{"compound": "NdCo9Si4", "space_group": "I4/mcm", "system": "(110) surface", "method": "DFT (r2SCAN)", "work function φ [eV]": 3.78}
{"compound": "Rh3ZnGeTe", "space_group": "P4/nmm", "system": "(001) surface", "method": "DFT (r2SCAN)", "work function φ [eV]": 4.49}
{"compound": "Ga₂Pt₃GeSi₃", "space_group": "Pcca, #54", "system": "(1 0 1)-oriented surface", "method": "DFT (r2SCAN)", "work function φ [eV]": 4.62}
{"compound": "CsB2C4N", "space_group": "Amm2", "system": "(100) surface", "method": "r²SCAN+rVV10", "work function φ [eV]": 2.05}
{"compound": "Au₅Ca₆", "space_group": "Immm, #71", "system": "(0 1 1)-oriented surface", "method": "DFT (r2SCAN)", "work function φ [eV]": 2.73}
{"compound": "Ni₄B₃", "space_group": "P2₁/c, #14", "system": "(0 1 0)-oriented surface, no spin", "method": "DFT (r2SCAN)", "work function φ [eV]": 5.10}
{"compound": "Hf2ZrSi2", "space_group": "P4/mbm", "system": "(111) surface", "method": "DFT (r2SCAN)", "work function φ [eV]": 4.15}
{"compound": "TaTeSe", "space_group": "P-3m1", "system": "(0001) surface", "method": "r²SCAN+rVV10", "work function φ [eV]": 5.06}
{"compound": "Zn₁₂Ir₃Ru", "space_group": "P-6m2, #187", "system": "(11-20)-oriented surface", "method": "DFT (r2SCAN)", "work function φ [eV]": 4.33}
{"compound": "In₃Rh₂", "space_group": "I4/mmm, #139", "system": "(0 0 1)-oriented surface", "method": "r²SCAN+rVV10", "work function φ [eV]": 3.40}
{"compound": "PtRhAs", "space_group": "Fm-3m, #225", "system": "(1 0 0)-oriented surface", "method": "r²SCAN+rVV10", "work function φ [eV]": 5.06}
{"compound": "BiZr₂", "space_group": "I4/mmm, #139", "system": "(1 1 6)-oriented surface", "method": "r²SCAN+rVV10", "work function φ [eV]": 3.68}
{"compound": "Ta₂Pb₃S₄", "space_group": "R-3m, #166", "system": "(0001)-oriented surface", "method": "r²SCAN+rVV10", "work function φ [eV]": 3.00}
{"compound": "ZrSc₄N₅", "space_group": "Immm, #71", "system": "(1 0 5)-oriented surface", "method": "r²SCAN+rVV10", "work function φ [eV]": 2.47}
{"compound": "PdPt5", "space_group": "C2/m", "system": "(100) surface", "method": "DFT (r2SCAN)", "work function φ [eV]": 5.62}
{"compound": "η-Ta₂N₃", "system": "(0 1 3)-oriented surface", "method": "DFT (r2SCAN)", "work function φ [eV]": 4.23}